| compound | symmetry | theory | remark | density of states within about 0.4 eV of the Fermi level [states/eV per atom] |
|---|---|---|---|---|
| zirconium tantalum carbide Zr3TaC2 | C2/m, No. 12 | HSEsol+SOC | - | 0.461 |
| potassium lithium silver fluoride KLiAgF6 | P-31c, No. 163 | WC | doubtful: the average over energy may be far from the value at the Fermi level itself, and can even change the other way | 0.607 |